Computed values

- molybdenum interstitial in amorphous TeO$_{2}$, charge +6, mean over cells' lowest sites: DFT (r2SCAN) (remark: this method missed its lab check; a learned potential made the glass) distance from Mo to its nearest neighbor 1.74 angstrom